Calculated properties

Within DFT (PBE), the (11-20) surface of CuPt-ordered In2PAs [R3m] (8.5 Å film) is found to have an electron affinity of 4.03 eV.
A 2D sheet of WSSe [R3m, rhombohedral] (2 layers) was studied in PBE+D3(BJ) (remark: doubtful), where its electron affinity equals 3.27 eV.
Within BLYP, a (111)-oriented slab of Na$_2$S (about 11 Å thick, with Ag for the outermost Na) is found to have an electron affinity of 4.11 eV.
Within DFT (PBE), the (010) surface of InSb3Se2Te4 [Cm] (6.3 Å film) is found to have an electron affinity of 4.71 eV.
The (11$\bar{2}$0) face of InGaAlAs$_3$ [P3m1, trigonal] (10.4 Å film) was studied in DFT (PBE), where its electron affinity equals 4.12 eV.
The (001) surface of InI [Cmcm] (7.0 Å film) was studied in HSE06@PBE, where its electron affinity equals 3.17 eV.
Within PBE+rVV10L, the (001) face of LuTaO$_4$ [P2/c, monoclinic] (5.2 Å film) is found to have an electron affinity of 3.54 eV.
The (10$\bar{1}$0) face of wurtzite AlP (10.0 Å film) was studied in DFT (PBEsol), where its electron affinity equals 3.98 eV.